At the HSE06 level, In3AsP2 (space group Cc) shows a complexity factor of the holes in HSE06 of 1.6, a hole mass in HSE06, in the lightest direction of 0.43 mₑ, a hole mass in HSE06, in the heaviest direction of 0.53 mₑ, a least vertical distance from the holes' band to the next, near its edge, in HSE06 of 0.01 eV, an assured complexity factor of the holes in HSE06 of 1.6 and an assured density-of-states mass of the holes in HSE06 of 0.65 mₑ.
At the HSE06 level, CaSc2O4 (space group Cmce) shows a complexity factor of the holes in HSE06 of 4.6, a hole mass in HSE06, in the lightest direction of 0.72 mₑ, a least vertical distance from the holes' band to the next, near its edge, in HSE06 of 0.06 eV, an assured complexity factor of the holes in HSE06 of 3.1 and an assured density-of-states mass of the holes in HSE06 of 3.80 mₑ.
At the HSE06 level, Ag<sub>2</sub>In<sub>2</sub>Se<sub>3</sub>S (space group C2) shows a complexity factor of the holes in HSE06 of 1.0, a hole mass in HSE06, in the lightest direction of 0.32 mₑ, a hole mass in HSE06, in the heaviest direction of 1.14 mₑ, a least vertical distance from the holes' band to the next, near its edge, in HSE06 of 0.08 eV, an assured complexity factor of the holes in HSE06 of 1.0 and an assured density-of-states mass of the holes in HSE06 of 0.59 mₑ.
According to HSE06, LiAgO (space group I4/mmm) has a complexity factor of the holes in HSE06 of 1.0, a hole mass in HSE06, in the lightest direction of 1.61 mₑ, a hole mass in HSE06, in the heaviest direction of 3.66 mₑ, a least vertical distance from the holes' band to the next, near its edge, in HSE06 of 1.07 eV, an assured complexity factor of the holes in HSE06 of 1.0 and an assured density-of-states mass of the holes in HSE06 of 2.00 mₑ.
At the HSE06 level, GaSiTe (space group R-3m) shows a complexity factor of the holes in HSE06 of 1.4, a hole mass in HSE06, in the lightest direction of 0.13 mₑ, a hole mass in HSE06, in the heaviest direction of 0.63 mₑ, a least vertical distance from the holes' band to the next, near its edge, in HSE06 of 0.54 eV, an assured complexity factor of the holes in HSE06 of 1.4 and an assured density-of-states mass of the holes in HSE06 of 0.34 mₑ.
According to HSE06, AgAl<sub>3</sub>As<sub>2</sub>Se<sub>2</sub> (space group P-4m2) has a complexity factor of the holes in HSE06 of 0.9, a hole mass in HSE06, in the lightest direction of 0.81 mₑ, a hole mass in HSE06, in the heaviest direction of 1.30 mₑ, a least vertical distance from the holes' band to the next, near its edge, in HSE06 of 0.07 eV, an assured complexity factor of the holes in HSE06 of 0.9 and an assured density-of-states mass of the holes in HSE06 of 0.84 mₑ.
At the HSE06 level, ZnAlPSe (space group R3m) shows a complexity factor of the holes in HSE06 of 1.2, a hole mass in HSE06, in the lightest direction of 0.61 mₑ, a hole mass in HSE06, in the heaviest direction of 0.98 mₑ, a least vertical distance from the holes' band to the next, near its edge, in HSE06 of 0.04 eV, an assured complexity factor of the holes in HSE06 of 1.2 and an assured density-of-states mass of the holes in HSE06 of 0.78 mₑ.
According to HSE06, GeS2 (space group I-42d) has a complexity factor of the holes in HSE06 of 1.0, a hole mass in HSE06, in the lightest direction of 0.72 mₑ, a hole mass in HSE06, in the heaviest direction of 1.21 mₑ, a least vertical distance from the holes' band to the next, near its edge, in HSE06 of 0.27 eV, an assured complexity factor of the holes in HSE06 of 0.9 and an assured density-of-states mass of the holes in HSE06 of 0.89 mₑ.